DFT results

At the HSE level, the (11-20) Sc₄RhInGa₂ surface (R-3m, #166) (t_film = 11.8 Å) (remark: doubtful: it includes the strain energy of another functional's geometry) shows a surface energy of 1.1 J m-2.
According to mBEEF, the (100) surface of YMnFeSi2 (I-4m2) (5.8 Å film) (remark: doubtful: it includes the strain energy of another functional's geometry) has a surface energy of 2.0 J m-2.
According to GGA-PBEsol, the (001) LaPtGe₂ surface (Cmcm, #63) (t_film = 6.6 Å) has a surface energy of 1.2 J m-2.
According to r²SCAN, the (10-10) surface of Sc6WSb2 (P-62m) (19.6 Å film) has a surface energy of 1.0 J m-2.
According to r²SCAN, the (311) Cu3Au-type VPt₃ surface (t_film = 3.5 Å) (remark: doubtful) has a surface energy of 2.2 J m-2.
According to GGA-PBEsol, the (110) ZrAuZn₂ surface (F-43m, #216) (t_film = 11.4 Å) has a surface energy of 1.4 J m-2.
At the rigid-ion Morse (force field) level, the (001) GdScO₃ surface (P2₁/m, #11) (t_film = 12.0 Å) shows a surface energy of 0.9 J m-2.
At the LDA level, the (100) SrCd₂Ge₂ surface (I4/mmm, #139) (t_film = 8.9 Å) (remark: doubtful: it includes the strain energy of another functional's geometry) shows a surface energy of 0.8 J m-2.
At the r²SCAN+rVV10 level, the (110) TiVCrMn surface (F-43m, #216) (t_film = 8.2 Å) (remark: doubtful: it includes the strain energy of another functional's geometry) shows a surface energy of 3.1 J m-2.
At the r²SCAN level, the (001) surface of stishovite (SiO₂) (t_film = 9.4 Å) shows a surface energy of 2.9 J m-2. Measurements on SiO2 (phase not stated) find a mean surface energy of 0.287 J/m².
According to PET-MAD-S 1.6 (machine-learned potential), the (100) BaPdP surface (I4₁md, #109) (t_film = 8.7 Å) has a surface energy of 0.8 J m-2.
At the GGA-PBEsol level, the (110) surface of V2CoPd (P4/mmm) (3.7 Å film) shows a surface energy of 2.7 J m-2.
According to PET-MAD-S 1.6 (machine-learned potential), the (0001) ZrCu₃ surface (P6₃/mmc, #194) (t_film = 8.4 Å) has a surface energy of 1.8 J m-2.
According to LDA, the (110) Nb₂VAu surface (P4/mmm, #123) (t_film = 11.4 Å) (remark: doubtful: it includes the strain energy of another functional's geometry) has a surface energy of 2.1 J m-2.
At the optB86b-vdW level, the (11-20) PdCo₂NiGe₂ surface (P3m1, #156) (t_film = 8.0 Å) (remark: doubtful: it includes the strain energy of another functional's geometry) shows a surface energy of 1.7 J m-2.
At the GGA-PBEsol level, the (110) NbW₂Mo surface (F-43m, #216) (t_film = 4.5 Å) shows a surface energy of 3.1 J m-2.